{"formula": "Y5Sb3", "sg": "Pnma, orthorhombic", "xc": "r2SCAN+rVV10", "number of interstitial electrons per formula unit": 0.25}
{"formula": "DyPdSb", "sg": "P63mc, hexagonal", "xc": "DFT-r2SCAN", "opaque-surface solar absorptance α_sol [%]": 57, "visible transmittance T_vis at a film thickness of 10 nm [%]": 23, "spectral width of the indefinite-permittivity range [eV]": 0.00, "mean imaginary dielectric constant ε₂ due to interband transitions at wavelengths of 800 to 2500 nm": 11}
{"formula": "La2AgZn4Si3", "sg": "P-4m2", "xc": "DFT-r2SCAN", "La-5d N(E_F) per eV per La atom": 0.53, "La-4f N(E_F) per eV per La atom": 0.068, "Ag-4d N(E_F) per eV per Ag atom": 0.040, "Zn-3d N(E_F) per eV per Zn atom": 0.008, "Si-3p N(E_F) per eV per Si atom": 0.15}
{"formula": "Pt2SnBi2", "sg": "P21/m, monoclinic", "xc": "DFT-HSE06", "calculated VBM–CBM gap [eV]": 0.00}